ordered CdS$_{0.4}$Se$_{0.4}$Te$_{0.2}$(010) (Cm, No. 8) (6.4 Å film) was studied in HISS, where its calculated VBM–CBM gap equals 2.79 eV.
Within DFT-r2SCAN, CrIr(100) (Pmma, No. 51) (8.3 Å film) is found to have a calculated VBM–CBM gap of 0.00 eV.